rutile HfO<sub>2</sub>, (001)-plane biaxial strain: -1% / TM / theoretical energy band gap: 4.1 eV; vs experimental value: unstrained HfO2 (monoclinic, P21/c): band gap = 5.7 eV
orthorhombic Co<sub>3</sub>Ga<sub>2</sub>Ge<sub>2</sub> [Immm, No. 71] / DFT-HSE06 / theoretical energy band gap: 0.0 eV
Zr5AlC2 [P-6m2] / DFT-HSE06 / theoretical energy band gap: 0.0 eV
rhombohedral CuSCO<sub>3</sub>F<sub>3</sub> [R-3, No. 148] / r2SCAN+rVV10 / theoretical energy band gap: 2.2 eV
GaAl3As2PSb [Cm] / DFT-HSE06 / theoretical energy band gap: 1.2 eV
KLi2SbS4 [I-42m] / DFT-HSE06 / theoretical energy band gap: 3.3 eV
Kr [Pm-3n], at 1.5 GPa / GLLB-SC / theoretical energy band gap: 11.7 eV; vs experimental value: Kr (solid, Fm-3m) at ambient pressure: band gap = 11.6 eV (single crystal)
bixbyite Al<sub>2</sub>O<sub>3</sub> [Ia-3, No. 206] / OFR2 / theoretical energy band gap: 5.5 eV; vs experimental value: Al2O3 (phase not stated): band gap = 8.8 eV (approximate)
cubic Cs<sub>2</sub>HfBr<sub>6</sub> [Fm-3m, No. 225], same cell size and shape as Cs<sub>2</sub>HfI<sub>6</sub> / DD-r2SCANH / theoretical energy band gap: 6.6 eV
orthorhombic InAlB<sub>2</sub>P<sub>4</sub> [Pmm2, No. 25], at 2.5 GPa / DFT-HSE06 / theoretical energy band gap: 1.0 eV
orthorhombic Fe<sub>2</sub>BiSbO<sub>8</sub> [Immm, No. 71] / PBEsol+DMFT (remark: not the ground state) / theoretical energy band gap: 0.9 eV
orthorhombic BaZn [Cmcm, No. 63] / BEEF-vdW / theoretical energy band gap: 0.0 eV
tetragonal AlP [P4<sub>2</sub>/mnm, No. 136], same cell size and shape as AlAs / DFT-r2SCAN / theoretical energy band gap: 2.1 eV; vs experimental value: unstrained AlP (F-43m): band gap = 2.45 eV (300 K)
RbLiTeF6 [P312] / DFT-HSE06 / theoretical energy band gap: 5.1 eV
orthorhombic LiTlI<sub>2</sub> [Cmcm, No. 63] / DFT-HSE06 / theoretical energy band gap: 3.6 eV
rhombohedral ZrRuSi<sub>2</sub> [R-3m, No. 166] / DFT-r2SCAN / theoretical energy band gap: 0.0 eV